Computed values

[r2SCAN] cubic YAgMgCa (F-43m, cubic), under uniaxial strain of +3.6% in the [110] direction: volume = 26.8 Å³/atom
[PBEsol] tetragonal MgSr2BaO (P4/mmm, tetragonal): lowest optical phonon at the zone centre (negative if imaginary) = -26.53 cm⁻¹